First-principles data

PBEsol, with HSE06's band energies run on cubic BAs finished: acoustic scattering fraction of the p-type resistivity ρ_ac/ρ (nearest 5%) = 50 %, hole momentum relaxation time = 480 fs, hole mobility along the highest-mobility axis (full matrix elements) = 2400 cm2/V·s, thermopower magnitude at a hole density of 10¹⁸ cm⁻³ from the same model = 360 uV/K, density of states effective mass m*_d of holes from HSE06 bands = 0.56 m₀, hole mobility weighted by the density-of-states effective mass to the power 3/2 = 990 cm2/V·s
PBEsol, with HSE06's band energies run on molybdenite (MoS2) (P63/mmc, No. 194), carriers: holes finished: acoustic scattering fraction of the p-type resistivity ρ_ac/ρ (nearest 5%) = 60 %, density of states effective mass m*_d of holes from HSE06 bands = 0.71 m₀